Simulation summary

HSE06 ΔSCF on r²SCAN+rVV10 geometries predicts that a surface Hf atom (bonded to 6 O and H; 1.1 Å below the adsorbate-free surface's top heavy atom) beside reacted B2H6 (rearranged) on hydroxylated monoclinic HfO2(001), with 7.6 bridging OH per nm² (coverage 0.95 per nm²) (remark: its lab check passed, but had no case like this; its calibration, in a metal, may not carry over; other products may be lower; less sure for a transition metal in a compound) has an EB(Hf 4f7/2) (adsorbate-free surface E_vac = 0, calibrated to one experimental line) of 21.68 eV.